Calculated properties

Ca2Y3In3Te8 [R-3m] by r2SCAN → magnetization M 0.00 μB/atom
K5Ba2Te3 [R3m] by r²SCAN+rVV10 → magnetization M 0.00 μB/atom
NaTi2BrCl8 [P2_1/m] by r²SCAN+U+rVV10 → magnetization M 0.00 μB/atom
Po2Te [P-3m1] by rev-vdW-DF2 → magnetization M 0.00 μB/atom
Bi13Sb2 [C2/m] by r²SCAN+rVV10 → magnetization M 0.00 μB/atom
Pd3PtI4Br4 [P21] by r2SCAN → magnetization M 0.00 μB/atom
ZnAs [P2_1/c] by HSE06 → magnetization M 0.00 μB/atom
DyFeB4 [Pbam] by r2SCAN (remark: 4f moments left out; the magnetic order is undecided) → magnetization M 0.00 μB/atom
V2Mo3O14 [C2] by r²SCAN+rVV10 → magnetization M 0.00 μB/atom
La3ThSi8 [P-4m2] by r2SCAN → magnetization M 0.00 μB/atom
TlBiO2 [Pm] by r2SCAN → magnetization M 0.00 μB/atom
Ca2Re8BeB7 [Cm] by r2SCAN → magnetization M 0.00 μB/atom